Computed values

When orthorhombic ordered W0.5Mo0.5(010) surface in No. 65 (6.7 Å thick film) is calculated with r²SCAN+rVV10, the density of states within about 0.2 eV of the Fermi energy is 0.810 states/eV per atom.

When an ultrathin sheet of monoclinic TaMoSe4 in No. 8 (1L nanosheet) is calculated with DFT (LDA), the density of states within about 0.2 eV of the Fermi energy is 0.627 states/eV per atom.